Simulation summary

DFT (PBEsol) run on BaO6Br2 (C2/c), (110) surface, 12.3 Å film finished: γ_surf = 0.3 J/m2
r2SCAN meta-GGA run on Al₂Ga₄N₅As (P3m1, trigonal) finished: DOS within ~0.4 eV of EF = 0.081 states/eV per atom
HSE06 hybrid DFT run on SrPb2Ti3O9 (Pm), neutral Pb vacancy (site 1 of 2), 30-atom cell, from the pure elements (remark: doubtful: it includes the strain energy of another functional's geometry) finished: E_f = 4.3 eV
r2SCAN meta-GGA run on CdTe(010) surface (Pbca, orthorhombic), thickness t = 18.4 Å finished: conduction band minimum below the vacuum level = 3.9 eV [experiment: CdTe (F-43m): electron affinity 4.28 eV (p-type)]
HSE06 hybrid DFT run on RbK3Au2P2 (Pm), Ba substituting for K (site 2 of 3), 1 in 12 (remark: doubtful: it includes the strain energy of another functional's geometry) finished: substitutional energy = 0.2 eV
r2SCAN meta-GGA run on CuScSrSSe₂(110) surface (Cmcm, orthorhombic), thickness t = 7.5 Å finished: calculated smallest direct gap = 1.686 eV
DFT (PBEsol) run on Cr₂Ti₂HfN₅ (R3m, rhombohedral), point defect Zr_Ti (site 1 of 2), 1 out of 8 finished: a-axis length = 3.035 Å, c lattice constant = 35.95 Å, ⟨dNN⟩ (dopant site, 6-fold coordination) = 2.196 Å, lattice volume change on a per-atom basis = 1.418 %
HSE06 hybrid DFT run on InSc₂N₃(001) surface (Cmcm, orthorhombic), thickness t = 6.8 Å finished: mean nearest-neighbour distance = 2.208 Å, geometric slab thickness excluding atomic radii = 4.612 Å, minimum distance between any two atoms = 2.171 Å
HSE06 hybrid DFT run on In₃ScS₆ (P2₁/m, monoclinic), point defect Sn_Sc, 1 out of 4 finished: calculated widest gap in the density of states around EF = 1.130 eV, calculated energy of the lowest unoccupied state relative to the highest occupied state = 0.000 eV
r2SCAN meta-GGA run on BiTi₂Zr₂Sb(100) surface (I4mm, tetragonal), thickness t = 4.0 Å finished: work function φ = 3.6 eV
HSE06 hybrid DFT run on NiPt₅GeSi₂(010) surface (Amm2, orthorhombic), thickness t = 11.5 Å finished: calculated bandgap energy = 0.0 eV
r2SCAN-L run on TaIr3Al2 (P4/mmm) finished: DOS within ~0.4 eV of EF = 0.302 states/eV per atom
r2SCAN+SOC run on AuPd₅(010) surface (C2/m, monoclinic), thickness t = 8.3 Å (remark: doubtful) finished: DOS within ~0.2 eV of EF = 1.748 states/eV per atom
rVV10 run on Sn₂O₃ (C2/m, monoclinic), 2D slab, layer count 1 finished: cleavage energy Ecl = 0.5 J/m2
PBEsol+SOC run on La₂Te₃MoO₁₂ (Pnma, orthorhombic), point defect Bi_Te (6-fold site), 1 out of 12 finished: total spin magnetic moment of the cell = 0.990 Bohr magnetons, max. atomic spin moment ms = 0.235 Bohr magnetons, maximum absolute site-resolved orbital moment m_orb = 0.006 Bohr magnetons
WC run on Fe₂CsSbP (Cmcm, orthorhombic) finished: calculated bandgap energy = 0.0 eV